Computed values

Crystal	Symmetry	Case	Method	Calculated smallest valence-to-conduction band gap at the same k-point [eV]
LaNb2O6(110) slab	C2/m	d_slab = 14.7 Å	HSE06	1.556